Task: estimate the r2SCAN meta-GGA result for the AlPtTa (110) surface in F4̄3m, No. 216 (outermost layer AlPtTa, subsurface AlPtTa, from the bulk band edges).
Answer: valence band maximum below the vacuum level 4.93 eV

Q: What does r2SCAN+rVV10 with HSE06 band edges give for sulfur on the selenium site in Sb₈Se₃S₉ in P1̄, No. 2 (2i, frac. coords. 0.1 0.87 0.94, growth conditions minimizing the defect's E_form) (remark: further charges may be stable)?
A: The formation energy with the Fermi level at midgap is -0.04 eV.